HISS gives Pt6AuBi in Fm-3m an incompressibility of 221 GPa.

rVV10 predicts that Bi2SeTe2 in C2/m has a highest phonon frequency at q = 0 for the cell used in the calculation of 142.0 cm-1.

r2SCAN predicts that Au2In2CuSb in R3m has an average DOS within approximately ±0.2 eV of the Fermi level of 0.347 states/eV per atom.

PBEsol gives Ga2AlPTe3 in Cm an enthalpy of formation of -0.32 eV/atom.